Calculated properties

Compound, Symmetry, Theory, Result
VB, "Pnma, no. 62", LDA, electronic density of states near the Fermi level (within about 0.4 eV) 0.307 states/eV per atom
CeAuSi, "P6₃mc, no. 186", MACE-MPA-0 (machine-learned potential), cell volume per atom 22 Å³ per atom